First-principles data

CaSO4 (Fmm2, #42) by HSE06 -> calculated bandgap 8.01 eV
orthorhombic YMnO3 (Pnma) by PBE+U -> maximum local magnetic moment 3.38 μB, μ0M 0.79 T, E(lowest non-FM order) − E(FM) 10 meV per magnetic atom; vs measured: ordered moment = 3.1 μB (orthorhombic, for Mn, helical magnetic structure, neutron diffraction); YMnO3 (hexagonal, P63cm): saturation moment per atom = 0.04 μB (in a saturating field, average per Mn over oxygen-deficient strained film on Al2O3 with coexisting ferromagnetic and antiferromagnetic regions, SQUID magnetometry)
NaBH4 (Ama2) by r2SCAN -> volumetric mass density 1.04 g/cm³, cohesive energy per atom 3.13 eV/atom; vs measured: NaBH4 (Fm-3m): density = 1.08 g/cm³
Hg3IBr5 (Cc, #9) by r2SCAN+rVV10 -> incompressibility 12 GPa
V5O4(PO4)2 (P1, #1) by r2SCAN -> formation energy from the elements -2.55 eV/atom
Sr3Fe2TeO9 (P-3c1) by r2SCAN -> maximum local magnetic moment 3.70 μB, μ0M 0.00 T, E(lowest non-FM order) − E(FM) -317 meV per magnetic atom
BaP4 (P42/nmc, #137) by HSE06 -> calculated bandgap 1.96 eV
monoclinic YNbO4 by r2SCAN -> average voltage vs. Li down to 0.05 V 0.76 V, Li storage capacity down to 0.05 V 545 mAh/g, volume change on Li uptake down to 0.05 V 56 %